Computed values

[PBE0@PBE] SnPtS2Se2 (P2/m), sheet, 1 layer: ionization potential = 6.9 eV
[r2SCAN meta-GGA] ordered GeS₀.₂₅Se₀.₇₅ (No. 26), two-dimensional crystal, 2-layer slab (remark: doubtful): ionization potential = 4.8 eV
[MS2] trirutile magnesium antimonate, (100) surface plane, 9.5 Å thin film: ionization potential = 8.4 eV
[PBE+D3] AlIn4GaSe6, sheet (remark: doubtful): ionization potential = 5.9 eV
[HSE06@PBE] rh-indium oxide, (0001) surface plane, 9.7 Å thin film: ionization potential = 7.7 eV [lab value: In2O3 (Ia-3): ionisation energy 8.15 eV]
[HSE06 hybrid DFT] GeBiSbSe₄ (No. 160), two-dimensional crystal, 1 monolayer (remark: doubtful): ionization potential = 5.3 eV
[GGA-PBEsol] Ga₄AlPAs₄ (No. 119), (100) surface plane, 8.0 Å thin film: ionization potential = 5.1 eV
[rev-vdW-DF2] ordered Ge₀.₅Sn₀.₅O₂ (No. 65), (010) surface plane, 13.3 Å thin film: ionization potential = 7.6 eV
[r2SCAN meta-GGA] GaSe, Pb substituting for Ga in a sheet, under +2% of biaxial strain in its plane, 1 in 18: ionization potential = 4.7 eV
[r2SCAN+D3(BJ)] In₅GaSe₆ (No. 8), two-dimensional crystal, 1 monolayer (remark: doubtful): ionization potential = 6.2 eV
[HSE06 hybrid DFT] TlGaPAs (No. 160), (112̄0) surface plane, 8.3 Å thin film: ionization potential = 5.4 eV
[r2SCAN meta-GGA] ordered Ga₀.₅Al₀.₅Bi (No. 156), (112̄0) surface plane, 8.9 Å thin film: ionization potential = 4.6 eV